Simulation summary

According to ωB97X-D3(BJ), the vapor-phase exchange reaction of Ta(CH3)3Cl2 with SiH3N(CH3)2 yielding Ta(N(CH3)2)(CH3)2Cl2 and SiH3CH3 has a d(Ta–N) of the new bond in the first product of 1.92 Å, a MBO of the newly formed Ta–N bond in product 1 of 1.28, a Hirshfeld atomic charge of tantalum in product 1 of 0.65 e, a newly formed Si–C bond distance in product 2 of 1.87 Å, a Si–C Mayer bond order in the second product (new bond) of 1.10 and a Hirshfeld charge on Si in the second product of 0.31 e. According to ωB97X-D3(BJ), an intermediate of the gas-phase ligand exchange Ta((CH3)3CN)(N(CH3)2)3 + SiH2Cl2 → Ta((CH3)3CN)(N(CH3)2)2Cl + SiH2ClN(CH3)2 (singlet, with both the old and the new bonds) has a scissile Ta–N bond distance of 2.21 Å, a Mayer bond index of the Ta-N bond that the reaction cleaves of 0.52, a scissile Si–Cl bond distance of 2.18 Å, a Mayer bond index of the Si-Cl bond that the reaction cleaves of 0.82, a Ta–Cl distance (bond formed in the reaction) of 2.67 Å and a Ta-Cl Mayer bond order (bond formed by the reaction) of 0.40.